[HSE06] CsBaTeF (space group P4/nmm): computed band gap = 2.06 eV
[DD-r2SCANH] Li4SrAs2 (space group R-3m): computed band gap = 1.79 eV
[WC] SmIrAl6 (space group P4/mmm) (remark: not the ground state): computed band gap = 0.00 eV
[TPSSh] MgZn3STe3 (space group Amm2): computed band gap = 1.30 eV
[r²SCAN] Cs3Ag2Cl3IBr (space group I-4m2): computed band gap = 2.28 eV
[PBEsol+D3(BJ)] CaAu4P2 (space group R-3m): computed band gap = 0.00 eV
[HISS] TbNiBi (space group F-43m): computed band gap = 0.25 eV
[GGA-PBEsol] Sc5IrIn4 (space group P4/mmm): computed band gap = 0.00 eV
[B3PW91] InGa3P2Sb2 (space group Cmm2), +3% uniaxial strain along [100], other dimensions held: computed band gap = 0.79 eV
[r2SCANh] PbMg2SeTe2 (space group Cm): computed band gap = 2.11 eV
[GW (G0W0@r2SCAN)] Sn3Si2GeN8 (space group Cm), at 10 GPa: computed band gap = 2.62 eV
[HSE06] Sr4ZnCdO6 (space group C2/m): computed band gap = 2.15 eV
[r²SCAN] YPt2Sb (space group P6_3/mmc): computed band gap = 0.00 eV
[r²SCAN] TiIr (space group P4/mmm), +1.6% uniaxial strain along [110]: computed band gap = 0.00 eV; vs measured: unstrained TiIr (phase not stated): band gap 0 eV (a metal, no gap)
[mBEEF] LiBi3O8 (space group C2/m): computed band gap = 0.00 eV
[rev-vdW-DF2] phosphorus trifluoride (space group Ama2), at 4 GPa: computed band gap = 5.55 eV